Calculated properties

Task: estimate the r2SCAN with a full core hole result for an O atom (neighbours Zn at 1.94 Å (which has 4 O), Zn at 2.05 Å (4 O), In at 2.11 Å (4 O), In at 2.41 Å (6 O)) in reduced-density amorphous InGaZnO4 (ρ = 5.24 g cm⁻³) (defect-free, quenched sample 4, 1 eV broadening, energy scale calibrated to ZnO's measured peak) (remark: not checked against measurements; a learned potential made the glass).
Answer: peak cross-section of the O K-edge absorption (1st of 3 peaks) 1.04 Mb, peak cross-section of the O K-edge absorption (2nd of 3 peaks) 1.15 Mb and peak cross-section of the O K-edge absorption (3rd of 3 peaks) 0.39 Mb